DFT results

With r2SCAN+U, we obtain for Mg2FeOsO6 (space group R3) a heat of formation of -2.1 eV per atom. Calculations on Li9MoTc7O32 (space group Cm) with r2SCAN meta-GGA yield a heat of formation of -1.8 eV per atom. Calculations on Na2LiVH6 (space group P21/c) with r2SCAN meta-GGA yield a maximum local magnetic moment of 1.28 μB, a net magnetization of 0.00 T and an energy of the lowest non-ferromagnetic order relative to the ferromagnetic state of -2 meV per magnetic atom. Calculations on Al3AsO6 (space group R-3) with r2SCAN+rVV10 yield a modulus of elasticity in shear of 51 GPa and a Young's modulus of 125 GPa.